Calculated properties

Compound	Space group	Case	Theory	Remark	Result
(101)-oriented alpha-cristobalite SiO2 with a silanol number of 4.9 OH/nm2 (all single silanols)	-	reaction O-Ge(OMe)3* + Te(SiMe3)2 → O-Ge(OMe)2(Te(SiMe3))* + SiMe3(OMe) (ligand swap with a co-reactant; following O-H* + Ge(OMe)4 → O-Ge(OMe)3* + MeOH; the grafted Ge is bonded to one O of the surface), in-plane supercell area of 1.63 nm²	HSE06-D3(BJ)//r²SCAN+rVV10	not checked against measurements; a higher saddle may lie on the way	activation barrier (from the adsorbed state) 1.11 eV; transition-state energy (relative to the separated reactants) 0.12 eV; reverse barrier (from the adsorbed products) 1.82 eV; overall barrier (largest rise from any state to a later one, desorption included) 1.11 eV
TaSi2	P6222	unsupported (0001) film with a thickness of 1.09 nm, made, 5-layer slab at 300 K, current in the [11-20] direction	PBEsol + non-self-consistent spin-orbit coupling on rescaled r²SCAN geometries	not checked against measurements	ballistic conductance per width (Fermi level shifted by -0.2 eV) 6.91 G₀/nm; ballistic conductance per width (Fermi level shifted by -0.1 eV) 7.56 G₀/nm; ballistic conductance per width (Fermi level shifted by +0.1 eV) 8.86 G₀/nm; ballistic conductance per width (Fermi level shifted by +0.2 eV) 7.94 G₀/nm
surface reaction CH3CH(CH3)OH(ad) → CH3CH(CH2)OH(ad) + H(ad) on ethylbenzene-modified Ru(0001) (1.3 molecules nm⁻²)	-	1.59 nm² cell, PhEt: ethylbenzene	harmonic transition-state theory on rev-vdW-DF2	this method missed its lab check on clean surfaces' barriers; any barrier to entering the layer is left out; may be too fast, as any rise to the separated fragments isn't counted	log10 of the reaction probability per collision from the gas (300 °C, if the layer doesn't block it) -2.8
amorphous In-Ga oxide (In:Ga = 1:5)	-	O atom (bonded to 3 Ga at 1.85 to 2.10 Å) (the higher in coupling of 2 such), defect-free, quenched sample 6	r²SCAN with semicore states	such values missed their lab check; a learned potential made the glass	quadrupole coupling C_Q of ¹⁷O 4.43 MHz